DFT results

Ni9CuAg2 (space group C2/m, monoclinic) / MACE-MPA-0 (machine-learned potential) / Voigt–Reuss–Hill shear modulus: 70.50 GPa / Young's modulus (Voigt–Reuss–Hill average): 186.5 GPa / highest zone-center phonon frequency of the computed cell: 268.0 cm^-1 / energy of mixing ΔE_mix (reference states: Ni3Cu and Ni3Ag, both in space group R-3m): 6.220 meV per atom / Voigt-Reuss-Hill Poisson ratio ν_VRH: 0.323 / polycrystalline P-wave velocity: 5.424 km/s
magnesium thiogallate (MgGa2S4) (space group P-42m, tetragonal) / PBEsol+D3 / Voigt–Reuss–Hill shear modulus: 23.97 GPa / Young's modulus (Voigt–Reuss–Hill average): 62.25 GPa / second-order elastic constant C11: 76.30 GPa / second-order elastic constant C12: 56.17 GPa / second-order elastic constant C13: 35.74 GPa
ordered K0.25Na1.75Se (space group P-43m, cubic) / PET-OMAD-S (machine-learned potential) / Voigt–Reuss–Hill shear modulus: 11.39 GPa / Young's modulus (Voigt–Reuss–Hill average): 29.35 GPa / highest zone-center phonon frequency of the computed cell: 206.6 cm^-1 / energy of mixing ΔE_mix (reference states: Na2Se and K2Se, both in space group Fm-3m): 18.69 meV per atom / Voigt-Reuss-Hill Poisson ratio ν_VRH: 0.288 / polycrystalline P-wave velocity: 3.835 km/s
InScAl6N8 (space group P3m1) / PET-MAD-S 1.6 (machine-learned potential) / Voigt–Reuss–Hill shear modulus: 84.03 GPa / Young's modulus (Voigt–Reuss–Hill average): 217.5 GPa / second-order elastic constant C11: 319.8 GPa / second-order elastic constant C12: 111.7 GPa / second-order elastic constant C13: 101.1 GPa / second-order elastic constant C33: 318.6 GPa
K2ScSbTe4 (space group P2/m, monoclinic) / PBEsol / Voigt–Reuss–Hill shear modulus: 18.24 GPa / Young's modulus (Voigt–Reuss–Hill average): 45.70 GPa / Voigt-Reuss-Hill Poisson ratio ν_VRH: 0.253 / polycrystalline P-wave velocity: 3.410 km/s / transverse elastic wave velocity in the polycrystal: 1.962 km/s / Debye temperature (elastic): 202.0 K
MoSi2-type FeAl2 (space group I4/mmm) / PET-OMAD-S (machine-learned potential) / Voigt–Reuss–Hill shear modulus: 94.25 GPa / Young's modulus (Voigt–Reuss–Hill average): 233.1 GPa / second-order elastic constant C11: 227.2 GPa / second-order elastic constant C12: 122.6 GPa / second-order elastic constant C13: 106.2 GPa / second-order elastic constant C33: 206.4 GPa
Al2InGaAsSb3 (space group Amm2) / LDA / Voigt–Reuss–Hill shear modulus: 29.49 GPa / Young's modulus (Voigt–Reuss–Hill average): 75.05 GPa / Voigt-Reuss-Hill Poisson ratio ν_VRH: 0.273 / Vickers hardness (empirical model): 4.453 GPa / polycrystalline P-wave velocity: 4.333 km/s / transverse elastic wave velocity in the polycrystal: 2.423 km/s
AlAsTe2 (space group R3m) / PET-OMAD-S (machine-learned potential) / Voigt–Reuss–Hill shear modulus: 20.92 GPa / Young's modulus (Voigt–Reuss–Hill average): 53.72 GPa / second-order elastic constant C11: 75.10 GPa / second-order elastic constant C12: 33.05 GPa / second-order elastic constant C13: 24.74 GPa / second-order elastic constant C33: 61.17 GPa
Cs2SrZnBr6 (space group Fm-3m) / AM05+U / Voigt–Reuss–Hill shear modulus: 9.76 GPa / Young's modulus (Voigt–Reuss–Hill average): 25.59 GPa / second-order elastic constant C11: 37.00 GPa / second-order elastic constant C12: 15.31 GPa / second-order elastic constant C44: 9.10 GPa
YLu3Zr2P6 (space group Amm2, orthorhombic) / PET-OMat-S (machine-learned potential) / Voigt–Reuss–Hill shear modulus: 66.65 GPa / Young's modulus (Voigt–Reuss–Hill average): 164.0 GPa / highest zone-center phonon frequency of the computed cell: 329.0 cm^-1 / energy of mixing ΔE_mix (reference states: Y2ZrP3 and Lu2ZrP3, both in space group I4/mmm): 2.684 meV per atom / Voigt-Reuss-Hill Poisson ratio ν_VRH: 0.230 / polycrystalline P-wave velocity: 5.336 km/s
α-quartz silicon dioxide (space group P3221, trigonal) / r2SCAN / Voigt–Reuss–Hill shear modulus: 44.36 GPa / Young's modulus (Voigt–Reuss–Hill average): 96.00 GPa / second-order elastic constant C11: 86.16 GPa / second-order elastic constant C12: 7.88 GPa / second-order elastic constant C13: 12.95 GPa; vs measured: shear modulus = 45 GPa (quartz, isotropic polycrystalline average), Young's modulus = 76 GPa (quartz, single crystal, whisker, tensile along whisker axis), C11 = 86.8 GPa (quartz, trigonal, single crystal, 298 K), C12 = 6.98 GPa (α-quartz, 298 K, constant electric field), C13 = 11.91 GPa (quartz, single crystal, constant electric field)
Zn4Se3Te (space group P3m1) / PET-MAD-S 1.6 (machine-learned potential) / Voigt–Reuss–Hill shear modulus: 27.76 GPa / Young's modulus (Voigt–Reuss–Hill average): 71.55 GPa / second-order elastic constant C11: 94.59 GPa / second-order elastic constant C12: 40.39 GPa / second-order elastic constant C13: 31.18 GPa / second-order elastic constant C33: 114.0 GPa